Calculated properties

r²SCAN gives zirconium copper arsenide (Zr2CuAs3) (P-4m2, tetragonal) an average QTAIM charge of Zr of 1.69 e, an average QTAIM charge of Cu of -0.09 e and an average QTAIM charge of As of -1.10 e.
r²SCAN gives Mg5Au6Al intermetallic (Immm, orthorhombic) an average QTAIM charge of Mg of 1.62 e, an average QTAIM charge of Au of -1.65 e and an average QTAIM charge of Al of 1.78 e.
r2SCAN+rVV10 predicts that lithium cadmium tin selenide (Li2CdSnSe4) (Pna21, orthorhombic) has an average QTAIM charge of Li of 0.88 e, an average QTAIM charge of Cd of 0.81 e, an average QTAIM charge of Sn of 1.33 e and an average QTAIM charge of Se of -0.98 e.
r²SCAN gives Cr2Ni9Cu intermetallic (P4/mmm, tetragonal) an average QTAIM charge of Cr of 0.85 e, an average QTAIM charge of Ni of -0.19 e and an average QTAIM charge of Cu of 0.03 e.